DFT results

Q: What does r2SCAN+SOC give for p-type conduction in LaAgSeS (#166)?
A: The thermopower S with 1e+18 carriers/cm³ at 300 K is 671 μV K⁻¹, the thermopower S with 1e+19 carriers/cm³ at 300 K is 472 μV K⁻¹, the thermopower S with 1e+20 carriers/cm³ at 300 K is 275 μV K⁻¹ and the thermopower S with 1e+21 carriers/cm³ at 300 K is 96 μV K⁻¹.

Q: What does r2SCAN+SOC give for electrons in CdAsP (I212121) (remark: The undoped crystal's own electrons and holes change the coefficient by 10 μV/K or more up to 10¹⁸ per cm³ at 900 K, and the second set's often at heavier doping and lower temperature too. Those values hang on the gap, and on giving electrons and holes the same relaxation time. r2SCAN usually makes a gap too narrow. HSE06 gives these bands a gap of 1.16 eV)?
A: The thermopower S with 1e+18 carriers/cm³ at 300 K is -376 μV K⁻¹, the thermopower S with 1e+19 carriers/cm³ at 300 K is -190 μV K⁻¹ and the thermopower S with 1e+20 carriers/cm³ at 300 K is -71 μV K⁻¹.

Task: estimate the r2SCAN+SOC result for electrons in the conduction band of Mg2OsH6 (#225).
Answer: thermopower S with 1e+18 carriers/cm³ at 300 K -613 μV K⁻¹, thermopower S with 1e+19 carriers/cm³ at 300 K -415 μV K⁻¹, thermopower S with 1e+20 carriers/cm³ at 300 K -219 μV K⁻¹ and thermopower S with 1e+21 carriers/cm³ at 300 K -61 μV K⁻¹

Task: estimate the r2SCAN+SOC result for p-type conduction in lithium ammonium monofluorophosphate (#14) (remark: The holes are so heavy that they may hop rather than move in bands, which the calculation assumes).
Answer: thermopower S with 1e+18 carriers/cm³ at 300 K 821 μV K⁻¹, thermopower S with 1e+19 carriers/cm³ at 300 K 622 μV K⁻¹, thermopower S with 1e+20 carriers/cm³ at 300 K 424 μV K⁻¹ and thermopower S with 1e+21 carriers/cm³ at 300 K 227 μV K⁻¹

Task: estimate the r2SCAN+SOC result for p-type conduction in CsNaS (#129).
Answer: thermopower S with 1e+18 carriers/cm³ at 300 K 585 μV K⁻¹, thermopower S with 1e+19 carriers/cm³ at 300 K 390 μV K⁻¹, thermopower S with 1e+20 carriers/cm³ at 300 K 214 μV K⁻¹ and thermopower S with 1e+21 carriers/cm³ at 300 K 110 μV K⁻¹

Task: estimate the r2SCAN+SOC result for p-type conduction in Sr4SnSe5 (#79).
Answer: thermopower S with 1e+18 carriers/cm³ at 300 K 618 μV K⁻¹, thermopower S with 1e+19 carriers/cm³ at 300 K 420 μV K⁻¹, thermopower S with 1e+20 carriers/cm³ at 300 K 220 μV K⁻¹ and thermopower S with 1e+21 carriers/cm³ at 300 K 24 μV K⁻¹

Q: What does r2SCAN+SOC give for p-type conduction in orthorhombic tungsten diphosphide (remark: The undoped crystal's own electrons and holes change the coefficient by 10 μV/K or more up to 10²¹ per cm³ at 300 K, up to 10²¹ at 600 K and up to 10²¹ at 900 K, and the second set's often at heavier doping and lower temperature too. Those values hang on the overlap, and on giving electrons and holes the same relaxation time. r2SCAN can close a real gap. HSE06 gives these bands no gap)?
A: The thermopower S with 1e+18 carriers/cm³ at 300 K is 2 μV K⁻¹, the thermopower S with 1e+19 carriers/cm³ at 300 K is 2 μV K⁻¹, the thermopower S with 1e+20 carriers/cm³ at 300 K is 2 μV K⁻¹ and the thermopower S with 1e+21 carriers/cm³ at 300 K is 1 μV K⁻¹.

Q: What does HSE06+SOC give for electrons in the conduction band of Sn(NH2)2F2 (#12)?
A: The thermopower S with 1e+18 carriers/cm³ at 300 K is -385 μV K⁻¹, the thermopower S with 1e+19 carriers/cm³ at 300 K is -196 μV K⁻¹ and the thermopower S with 1e+20 carriers/cm³ at 300 K is -60 μV K⁻¹.

Task: estimate the r2SCAN+SOC result for electrons in the conduction band of MgSc2HfS6 (#146).
Answer: thermopower S with 1e+18 carriers/cm³ at 300 K -678 μV K⁻¹, thermopower S with 1e+19 carriers/cm³ at 300 K -481 μV K⁻¹, thermopower S with 1e+20 carriers/cm³ at 300 K -288 μV K⁻¹ and thermopower S with 1e+21 carriers/cm³ at 300 K -126 μV K⁻¹

Task: estimate the r2SCAN+SOC result for p-type conduction in Li4Sr3Sb4 (#71) (remark: The undoped crystal's own electrons and holes change the coefficient by 10 μV/K or more up to 10²⁰ per cm³ at 300 K, up to 10²¹ at 600 K and up to 10²¹ at 900 K, and the second set's often at heavier doping and lower temperature too. Those values, of which some even have their sign reversed, hang on the overlap, and on giving electrons and holes the same relaxation time. r2SCAN can close a real gap. HSE06 gives these bands no gap).
Answer: thermopower S with 1e+18 carriers/cm³ at 300 K -3 μV K⁻¹, thermopower S with 1e+19 carriers/cm³ at 300 K -3 μV K⁻¹, thermopower S with 1e+20 carriers/cm³ at 300 K 0 μV K⁻¹ and thermopower S with 1e+21 carriers/cm³ at 300 K 23 μV K⁻¹

Q: What does r2SCAN+SOC give for p-type conduction in BiSiTe3 (#148) (remark: The undoped crystal's own electrons and holes change the coefficient by 10 μV/K or more up to 10¹⁹ per cm³ at 600 K and up to 10¹⁹ at 900 K, and the second set's often at heavier doping and lower temperature too. Those values, of which some even have their sign reversed, hang on the gap, and on giving electrons and holes the same relaxation time. r2SCAN usually makes a gap too narrow. HSE06 gives these bands a gap of 0.39 eV)?
A: The thermopower S with 1e+18 carriers/cm³ at 300 K is 349 μV K⁻¹, the thermopower S with 1e+19 carriers/cm³ at 300 K is 187 μV K⁻¹, the thermopower S with 1e+20 carriers/cm³ at 300 K is 101 μV K⁻¹ and the thermopower S with 1e+21 carriers/cm³ at 300 K is 30 μV K⁻¹.

Task: estimate the HSE06+SOC result for electrons in the conduction band of mercuric sulfide (#176).
Answer: thermopower S with 1e+18 carriers/cm³ at 300 K -236 μV K⁻¹, thermopower S with 1e+19 carriers/cm³ at 300 K -84 μV K⁻¹ and thermopower S with 1e+20 carriers/cm³ at 300 K -24 μV K⁻¹